Simulation summary

Compound; Space group; Method; Result
(100)-oriented GaSiO3 surface; I41/a; r²SCAN; ionization energy 5.64 eV
ferroelectric lithium metatantalate; R3c; r2SCAN with the gap of HSE06, with independent particles; "highest principal long-wave refractive index 2.09; energy of the single oscillator that stands for its dispersion 8.8 eV"
forsterite (Mg2SiO4); Pnma; G₀W₀@r2SCAN; "calculated least direct gap by G0W0 with spin-orbit coupling 8.40 eV; calculated excess of the least direct gap over the band gap by G0W0 with spin-orbit coupling 0.00 eV"
Ca3In2O6; Pmc21; r²SCAN; "density 5.08 g/cm³; energy above competing phases 30 meV/atom; cohesive energy 5.14 eV/atom"